Calculated properties

Calculations on InCrF6 (space group R-3) (at 600 K) with r2SCAN+U yield a phonon frequency below which 50% of the heat is carried of 55 1/cm and a phonon frequency below which 90% of the heat is carried of 167 1/cm.

With r2SCAN+rVV10, we obtain for Mg2In2Se5 (space group P-3m1) (at 300 K) a phonon frequency below which 50% of the heat is carried of 46 1/cm and a phonon frequency below which 90% of the heat is carried of 83 1/cm.

With r2SCAN+rVV10, we obtain for SmSI (space group R-3m) (at 600 K) a phonon frequency below which 50% of the heat is carried of 36 1/cm and a phonon frequency below which 90% of the heat is carried of 95 1/cm.

With r2SCAN+U+rVV10, we obtain for VBr2 (space group P-3m1) (at 300 K) a phonon frequency below which 50% of the heat is carried of 61 1/cm and a phonon frequency below which 90% of the heat is carried of 102 1/cm.